Calculated properties

Compound; System; Functional; Remark; Result
non-crystalline Si3N4 with areal densities of 4.3 F and 4.3 NH per square nanometre; reaction F* + Hf(NEtMe)4 → NEtMe* + HfF(NEtMe)3 (Hf(NEtMe)4 = tetrakis(ethylmethylamido)hafnium), 1.16 nm² cell, gas at 10 Pa; transition-state theory on optB88-vdW//r2SCAN+rVV10; "r2SCAN+rVV10 missed its lab check on sticking probabilities; crowded by its periodic images; its edge-sharing tetrahedra may be unusually reactive; one patch of a glass that a learned potential made; the slab has a lower form; with estimated vibrations"; "log10 of the site-normalized net reaction rate in s⁻¹ at 150 °C, with competing channels neglected 0.1; log10 of the site-normalized net reaction rate in s⁻¹ at 250 °C, with competing channels neglected -1.0; log10 of the site-normalized net reaction rate in s⁻¹ at 350 °C, with competing channels neglected -1.6; log10 of the site-normalized net reaction rate in s⁻¹ at 450 °C, with competing channels neglected -2.1"
OH/H-terminated Si0.5Ge0.5(100) (Si-OH and Ge-H on every dimer, alternating from side to side along the row); reaction MoO2Cl2 → MoO2Cl* + Cl* (opening one of the surface's Si-Ge bonds), 1.22 nm² cell, gas at 10 Pa; transition-state theory on HSE06-D3(BJ)//r2SCAN+rVV10; "r2SCAN+rVV10 missed its lab check on sticking probabilities; a lower, reacted state exists; a structure isn't fully relaxed; its electronic state is in doubt; one random arrangement of the alloy; other bonds change too; the product can fall back, so it assumes a further step that takes 1 s; with estimated vibrations"; "log10 of the site-normalized net reaction rate in s⁻¹ at 150 °C, with competing channels neglected -1.6; log10 of the site-normalized net reaction rate in s⁻¹ at 250 °C, with competing channels neglected -4.0; log10 of the site-normalized net reaction rate in s⁻¹ at 350 °C, with competing channels neglected -5.6; log10 of the site-normalized net reaction rate in s⁻¹ at 450 °C, with competing channels neglected -6.7"
amorphous HfO2 with 6.7×10¹⁴ OH/cm²; "reaction O-H* + HfCp(NMe2)3 → O-Hf(C5H5)(NMe2)2* + HNMe2 (HfCp(NMe2)3 = (cyclopentadienyl)tris(dimethylamido)hafnium) at a full inhibitor layer of 1,3-dimethylimidazol-2-ylidene (bound by IMe + H* → C5H9N2*; 0.8 per nm²), 1.19 nm² cell, gas at 10 Pa"; transition-state theory on optB88-vdW//r2SCAN+rVV10; "not checked against measurements; from a constrained structure, not a true saddle; one patch of a glass that a learned potential made; the rate leaves out the wait in a deeper state, so may be far too fast; the top may be a constrained point on the way into the layer; with estimated vibrations"; "log10 of the site-normalized net reaction rate in s⁻¹ at 250 °C, with competing channels neglected 3.2; log10 of the site-normalized net reaction rate in s⁻¹ at 350 °C, with competing channels neglected 1.8"
clean Cu(111) surface; "reaction Co(iPr-amd)2 → C16H33CoN4* + H* (by C-H scission; Co(iPr-amd)2 = bis(N,N'-diisopropylacetamidinato)cobalt), 1.48 nm² cell, gas at 10 Pa"; transition-state theory on optB88-vdW//r2SCAN+rVV10; "r2SCAN+rVV10 missed its lab check on sticking probabilities; a lower, reacted state exists; assumes that the H is carried off; the adsorbed molecule has a nearly broken bond"; "log10 of the site-normalized net reaction rate in s⁻¹ at 150 °C, with competing channels neglected 3.6; log10 of the site-normalized net reaction rate in s⁻¹ at 250 °C, with competing channels neglected 4.0; log10 of the site-normalized net reaction rate in s⁻¹ at 350 °C, with competing channels neglected 3.0; log10 of the site-normalized net reaction rate in s⁻¹ at 450 °C, with competing channels neglected 1.8"